Calculated properties

RbC8 (P6/mmm), +1% uniaxial strain along [0001] / DFT (LDA) / cell parameter a 4.932 Å / c-axis length 5.564 Å / crystallographic density Dx 2.571 g/cc / average nearest-neighbour interatomic distance 1.613 Å / shortest C nearest-neighbour distance 1.423 Å / d_max from C to its first coordination shell 1.424 Å
ordered Zr₁.₅Hf₁.₅N₄ (R3̄m, No. 166) / PET-OMat-S (machine-learned potential) (remark: without LO-TO splitting) / highest Γ-point phonon frequency 773 1/cm
wurtzite MgTe (P63mc), -1% biaxial strain in the (0001) plane / DFT (r2SCAN) / E_strained − E_unstrained 1.535 meV per atom / half-trace of the in-plane stress tensor (compression negative) -0.668 GPa
WRu (P4/mmm) / PET-OMat-S (machine-learned potential) / elastic constant C44 155.0 GPa / VRH Poisson's ratio 0.313 / aggregate compressional wave velocity VP 5.386 km s⁻¹ / transverse elastic wave velocity in the polycrystal 2.811 km s⁻¹ / θD^el 379.5 K